| Compound | Space group | Method | N(EF) with SOC [per eV per atom] |
|---|---|---|---|
| Cu2Ba3Sb4 | C2/m | r2SCAN+rVV10 | 0.42 |